[PBE] CrIr3 (space group Pm-3m, cubic): formation energy from the elements = -0.22 eV/atom
[r2SCAN+rVV10] ThAlCN (space group P63mc, hexagonal): formation energy from the elements = -0.94 eV/atom
[r2SCAN+rVV10] NaTaTe2 (space group P21/m, monoclinic): formation energy from the elements = -0.64 eV/atom
[r²SCAN] ThRu6P4 (space group P-6m2, hexagonal): formation energy from the elements = -0.83 eV/atom
[optB86b-vdW] TiTeSe4 (space group Cmcm): formation energy from the elements = -0.52 eV/atom
[r2SCAN+rVV10] Cs3MgICl4 (space group I4/mcm, tetragonal): formation energy from the elements = -2.18 eV/atom
[r2SCAN+rVV10] TlZnCl3 (space group Pnma, orthorhombic): formation energy from the elements = -1.35 eV/atom
[r²SCAN] Pd2CuAg5 (space group P4/mmm, tetragonal): formation energy from the elements = -0.06 eV/atom
[r²SCAN] Ba2ZnF6 (space group I4/mmm, tetragonal): formation energy from the elements = -3.66 eV/atom
[r2SCAN+rVV10] BPSe4 (space group I-4, tetragonal): formation energy from the elements = -0.14 eV/atom
[r²SCAN] PrNiIn (space group C2/m), no spin: formation energy from the elements = -0.49 eV/atom
[r2SCAN+rVV10] CsAcTe2 (space group R-3m, rhombohedral): formation energy from the elements = -1.78 eV/atom